Calculated properties

baddeleyite (ZrO2), Cl_O–V_Zr center
functional: HSE06 hybrid DFT
remark: Cl_O–v_Zr(+1) can rearrange into a lower defect; the host may rearrange around Cl_O–v_Zr(+1); Cl_O–v_Zr(0) can rearrange into a lower defect; the host may rearrange around Cl_O–v_Zr(0); Cl_O–v_Zr can rearrange into a lower defect
metastable transition level above valence band (+1/0): 1.51 eV
metastable transition level below conduction band (+1/0): 3.70 eV

Zr-Pt-Ga-Bi compound Zr2Pt2GaBi [I-42d, No. 122], (001)-oriented surface, top layer 2 Pt, then Zr2GaBi
functional: r2SCAN meta-GGA
work function: 4.20 eV